PBEsol gives neutral As on the Se site (As_Se) in a sheet of AsSeCl (36-atom cell) (remark: doubtful) a work function Φ of 5.5 eV.
PBEsol predicts that a (100) film of Ru-Zn compound RuZn3 (about 7 Å thick, with Li for the outermost Zn) has a density of states within about 0.2 eV of the Fermi energy of 0.623 states/eV per atom, a spin polarisation of the electronic states near the Fermi level of -12.08 % and a maximum spin magnetic moment on a single atom of 0.348 Bohr magnetons.
MS-PBEl gives a Cr-for-Ge substitution (Cr_Ge) in CaB2GeO6 [R-3] (1 in 4) (remark: doubtful) a calculated widest DOS gap near the Fermi level EF of 1.327 eV.
vdW-DF3-opt2 predicts that a Rb-for-Ba substitution (Rb_Ba) in Na3Ba3SbBi2 [P31m] (1 in 9) has a calculated widest DOS gap near the Fermi level EF of 0.657 eV and a calculated gap between the highest occupied and lowest unoccupied levels of 0.000 eV.
HSE06 gives a neutral vacant Ag site (Va_Ag) in Ag-Cu compound AgCu3 [P4/mmm] (32-atom cell, Cu-rich) (remark: doubtful: it includes the strain energy of another functional's geometry) a ΔEf of 0.8 eV.
LDA predicts that the Ti-Al compound Ti4Al3 [Cmmm] has a density of states within about 0.4 eV of the Fermi energy of 0.722 states/eV per atom.
HSE06@PBE gives a (11-20)-oriented surface of Ca2NBr [R-3m] (7.3 Å film) a valence band maximum below the vacuum level of 3.8 eV.
HSE12 gives a sheet of YAsS4 [P-1] (1 layer) a calculated minimum direct energy gap of 3.215 eV.